AgP3O6 [P2/m, monoclinic] by PBEsol (remark: without LO-TO splitting) -> highest optical phonon frequency at Γ 850 cm⁻¹
Ti2ZnN MAX phase by HSE06 (remark: without LO-TO splitting) -> highest optical phonon frequency at Γ 627 cm⁻¹